DFT results

With PBEsol, we obtain for substitutional tungsten in diamond (carbon) (charge state -1, 1 unpaired electron) (remark: rough, as its electronic state depends on the k-points; rough, as its distortion may be an artifact of one k-point) a shortest W–C interatomic distance of 1.84 Å, a distance between W and its 2nd closest neighboring C atom of 1.86 Å and a tungsten–carbon separation for the 3rd to 4th closest neighbouring carbon atoms of 1.88 Å.